DFT results

| formula | space group | method | formation energy per atom [eV atom⁻¹] |
|---|---|---|---|
| LiSr5Ag5Mn(AsO4)6 | No. 1 | r2SCAN | -1.82 |